Formula; Symmetry; System; Functional; Result
ClIRb; P-1; (100) surface, 9.1 Å thick; r2SCAN; "⟨dNN⟩ 3.005 Å; distance between the top and bottom atomic planes of the slab 6.984 Å; closest atom–atom distance 2.802 Å"
Nb8Ta; Immm; -; r2SCAN; electronic DOS in a window of about ±0.4 eV centered on the Fermi energy 1.337 states/eV per atom